First-principles data

lithium cuprate (space group Immm, No. 71), (011)-oriented surface, Li termination above O; DFT (r2SCAN); sphere-integrated magnetisation of the outermost copper atoms: 0.64 Bohr magnetons
CaB2C2 (space group I4/mcm), N on C's site; r2SCAN with HSE06 band edges; (0/+1) charge transition level above the VBM: 0.97 eV; (0/+1) charge transition level below the CBM: 0.03 eV
BaSrZn (space group P4/nmm); r2SCAN+rVV10; cell volume per atom: 39.4 Å3/atom
wurtzite gallium nitride, Zn substituting for Ga next to Al substituting for Ga (Zn_Ga–Al_Ga); hybrid DFT (HSE06); net magnetic moment of the defect with charge 0: 1 Bohr magnetons; net magnetic moment of the defect with charge -1: 0 Bohr magnetons
chalcopyrite lithium aluminum telluride, F substituting for Te (F_Te), optimal growth conditions for forming the defect; r2SCAN+rVV10 with HSE06 band edges; ΔEf(q = +1) with the Fermi energy at the VBM: 0.53 eV; ΔEf(q = 0) with the Fermi energy at the VBM: 2.16 eV; ΔEf(q = -1) with the Fermi energy at the VBM: 3.90 eV; ΔEf(q = -2) with the Fermi energy at the VBM: 7.19 eV; ΔEf(q = -3) with the Fermi energy at the VBM: 10.87 eV
La2O3, C migration by the interstitial mechanism, hexagonal, charge +4; RPA+ on HSE06's orbitals (remark: The lowest form's or the saddle's largest moves, in the smaller cell and then in HSE06, add up to over 0.8 Å, so HSE06's value is less sure; In earlier runs, with structures that HSE06 relaxed itself, its barrier was 1.57 eV, so r2SCAN's may not suit this or the later methods; this method missed its lab check); E_mig (within the (0 0 1) plane): 1.49 eV
α-zirconium (space group P6₃/mmc, No. 194), (0001)-oriented surface, Zr termination above Zr; DFT (r2SCAN); vacuum work function: 4.24 eV [experimental value: Zr (P63/mmc): work function 4 eV]
Ba₃Sn₂O₇ (space group Cmmm, No. 65), (010)-oriented surface, O termination above Ba, from the bulk band edges; r2SCAN+rVV10; IP: 3.82 eV
CsCl-type GdCd (space group Pm-3m, No. 221), (111)-oriented surface, Cd termination above Gd; DFT (r2SCAN); vacuum work function: 3.81 eV
Ga₃O₃(PO₄) (space group R3m, No. 160), N substituting for O (N_O), Wyckoff 3a (0, 0, 0.82), at the chemical potential limit that most favors the defect; r2SCAN with HSE06 band edges; formation energy for EF in the middle of the band gap: 2.03 eV
monoclinic Bi₂Te₂O₅(TeO₃)₂, H interstitial (Hᵢ); DD-RSH-CAM; (-1/+1) charge transition level above the VBM: 3.65 eV; (-1/+1) charge transition level below the CBM: 1.17 eV
Mg₂(BO₃)F (space group Pnma, No. 62), H interstitial (Hᵢ); hybrid DFT (HSE06); (-1/+1) charge transition level above the VBM: 4.17 eV; (-1/+1) charge transition level below the CBM: 2.37 eV
monoclinic ZrO2 (space group P21/c), Ga on Zr's site next to Hf on Zr's site; PBE0 (remark: the host may rearrange around Ga_Zr–Hf_Zr(+1)); (0/+1) charge transition level above the VBM: 0.85 eV
HfZrO4 (space group P21), S on O's site, site 2a at 0.43 0.14 0.37; hybrid DFT (HSE06) (remark: further charges may be stable); (+2/+4) charge transition level above the VBM: 1.44 eV; (+2/+4) charge transition level below the CBM: 4.30 eV; (0/+2) charge transition level above the VBM: 1.98 eV; (0/+2) charge transition level below the CBM: 3.75 eV; (-1/0) charge transition level above the VBM: 5.31 eV; (-1/0) charge transition level below the CBM: 0.42 eV
zincblende zinc selenide, Alᵢ migration, q = +1; DFT (r2SCAN) (remark: this method missed its lab check); 3D migration barrier: 1.01 eV
Ga₃Al₂P₃S₃ (space group Pmm2, No. 25), (010)-oriented surface, GaP termination above GaP and GaP, from the bulk band edges; DFT (r2SCAN); IP: 5.54 eV